## PdHg2F4 [Immm, #71]
r2SCAN+rVV10 results
mean Bader charge (Hg): 0.76 e
mean Bader charge (Pd): 1.08 e
mean Bader charge (F): -0.65 e

## Fe4P6ON12 [I-43m]
HSE06 results
calculated least direct gap: 3.64 eV

## Fr2TeCl4 [I4/mmm, #139]
r2SCAN+rVV10 results
electron mass (in the ab plane): 0.72 m_e

## HfAu3NaTe4 [P-43m, #215]
r2SCAN+rVV10 results
nearest neighbours (Hf–Te): 2.72 Å
nearest neighbours (Au–Te): 2.78 Å
nearest neighbours (Na–Te): 2.90 Å

## Pt3CoO6 [Cmmm, #65]
r2SCAN+U results
elastic constant (C11): 356 GPa
elastic constant (C12): 160 GPa
elastic constant (C13): 139 GPa
elastic constant (C22): 367 GPa
elastic constant (C23): 156 GPa
elastic constant (C33): 359 GPa

## Sc3RuZn2 [P4/mmm]
r²SCAN results
mean interband ε2 from 800 to 2500 nm: 10

## GaAcSe2 [P21/m, #11]
r2SCAN+rVV10 results
electrons per atom (filled shells, Se 4p): 4.5
band centre from the valence band top (filled shells, Se 4p): -2.30 eV

## InHfCu2 [Fm-3m, #225]
r²SCAN results
volume: 16.0 Å³/atom

## Bi2SrRa2 [Cmc21, #36]
r2SCAN+rVV10 results
electrons per atom (filled shells, Bi 6s): 1.8
band centre from the valence band top (filled shells, Bi 6s): -9.37 eV
electrons per atom (filled shells, Bi 6p): 4.9
band centre from the valence band top (filled shells, Bi 6p): -0.85 eV

## SnCs2I4Br2 [C2/m, #12]
r2SCAN+rVV10 results
mean Bader basin volume (Cs): 39.3 Å³
mean Bader basin volume (Sn): 16.7 Å³
mean Bader basin volume (I): 48.0 Å³
mean Bader basin volume (Br): 39.8 Å³

## CoNiLi2F6 [R3, #146]
r2SCAN+U results
field gradient Vzz (Ni): -0.093 ×10²¹ V/m²
field gradient's asymmetry (Ni): 0.00
quadrupole coupling size (Ni): 0.364 MHz
highest NQR line (Ni): 0.182 MHz
field gradient Vzz (Co): 9.32 ×10²¹ V/m²
field gradient's asymmetry (Co): 0.00

## MgSc [P4/nmm, #129]
r²SCAN results
states at the Fermi level: 0.59 per eV per atom

## TiSc5N6 [C2/m, #12]
r²SCAN results
width of hyperbolic range: 0.00 eV
mean interband ε2 from 800 to 2500 nm: 0.99

## IrFeZr2 [Fm-3m, #225]
r²SCAN results
states at the Fermi level: 0.44 per eV per atom

## GaAu2AgSr [I-4m2, #119]
r²SCAN results
electrons per atom (filled shells, Ag 4d): 9.8
band centre from the Fermi level (filled shells, Ag 4d): -4.78 eV
electrons per atom (filled shells, Au 5d): 9.7
band centre from the Fermi level (filled shells, Au 5d): -4.71 eV
electrons per atom (filled shells, Ga 4s): 1.6
band centre from the Fermi level (filled shells, Ga 4s): -5.95 eV

## PbAg2O2 [C2/c, #15]
r²SCAN results
elastic constant (C11): 89.9 GPa
elastic constant (C12): 40.3 GPa
elastic constant (C13): 61.0 GPa
elastic constant (C22): 51.4 GPa
elastic constant (C23): 36.4 GPa
elastic constant (C33): 83.9 GPa